Simulation summary

Mo2N (space group I4_1/amd), interstitial cadmium diffusion by r²SCAN => net atomic charge of Cd from Bader analysis, lowest-energy state -0.22 e, m_Cd, lowest-energy state 0 μB, relaxation volume Ω_rel of the lowest-energy state 21.9 Å^3, closest Cd-Mo contact in the lowest-energy structure 2.45 angstrom, closest Cd-N contact in the lowest-energy structure 2.79 angstrom
WC (space group P-6m2), added Cd atom, in a C site, the original C pushed off it by r²SCAN => Cd Bader charge -0.18 e, μ(Cd) 0 μB, Ω_rel 21.0 Å^3, shortest cadmium-carbon distance 2.04 angstrom, shortest cadmium-tungsten distance 2.34 angstrom
CdTe, interstitial hydrogen, charge +1, atom: Cd with 3 Te at 2.77 Å, 2.4 Å from the defect by r²SCAN => Cd Bader charge q (ground state) 0.57 e, shift in the QTAIM atomic charge of Cd from its value in the defect-free crystal -0.03 e
W (space group Im-3m), vacancy-mediated migration of cadmium, substitutional on the W site, paired with V_W by r²SCAN => Bader atomic charge of cadmium in the transition-state configuration -0.11 e, m_Cd at the TS 0 μB, relaxation volume at the saddle point -1.8 Å^3, nearest cadmium-tungsten distance at the transition state 2.75 angstrom
Nb4N3 (space group I4/mmm), interstitial cadmium diffusion by r²SCAN => net atomic charge of Cd from Bader analysis, lowest-energy state -0.63 e, m_Cd, lowest-energy state 0 μB, relaxation volume Ω_rel of the lowest-energy state 18.2 Å^3, closest Cd-Nb contact in the lowest-energy structure 2.47 angstrom, closest Cd-N contact in the lowest-energy structure 3.09 angstrom
NiSi (space group Pnma), Cd on Si's site by r²SCAN => Cd Bader charge 0.31 e, μ(Cd) 0 μB, Ω_rel 7.9 Å^3, shortest cadmium-nickel distance 2.48 angstrom, shortest cadmium-silicon distance 2.74 angstrom
V2N (space group P-31m), Cd migration by the interstitial mechanism by r²SCAN => net atomic charge of Cd from Bader analysis, lowest-energy state -0.85 e, m_Cd, lowest-energy state 0 μB, relaxation volume Ω_rel of the lowest-energy state 22.9 Å^3, closest Cd-V contact in the lowest-energy structure 2.35 angstrom
TaN (space group P-62m), substitutional cadmium impurity at the nitrogen site by r²SCAN => Cd Bader charge -0.77 e, μ(Cd) 0.01 μB, Ω_rel 18.1 Å^3, shortest cadmium-tantalum distance 2.36 angstrom, shortest cadmium-nitrogen distance 2.81 angstrom